Simulation summary

CpH adsorbed on bare Mo(110), undissociated, 0.89 molecules/nm²; r²SCAN+rVV10; total Bader charge summed over the adsorbate atoms, net of nuclear charge: -0.87 e; change in work function on adsorption (ΔΦ): -0.72 eV
[AlMe2Cl]2 adsorbed on α-cristobalite SiO2(101) with 4.9 single silanols per nm², coverage 0.61 per nm², intact; r²SCAN+rVV10 (remark: partly dissociated, with a bond stretched by over 18%); total Bader charge summed over the adsorbate atoms, net of nuclear charge: 0.11 e; change in vacuum level on adsorption: 0.18 eV